DFT results

bare Ru(0001) versus amorphous HfO2 with 6.7 OH per nm², initial uptake of tetrakis(tert-butoxo)hafnium after the inhibitor acetylacetone (enol) (100 Pa; a layer with a one-molecule gap in each cell wherever it stays), precursor at 10 Pa / transition-state theory on optB88-vdW//r2SCAN+rVV10 (no better than guessing on published processes) (remark: r2SCAN+rVV10 missed its lab check on sticking probabilities; first steps on ideal surfaces, not a film's selectivity; one patch of a glass that a learned potential made; this approach missed its lab check on selectivity; uptake on HfO2 is rough; uptake on Ru(0001) may be too high) / log10 of the uptake rate on Ru(0001) over that on HfO2 (150 °C) 18.6 / log10 of the uptake rate on Ru(0001) over that on HfO2 (250 °C) 15.8 / log10 of the uptake rate on Ru(0001) over that on HfO2 (350 °C) 13.8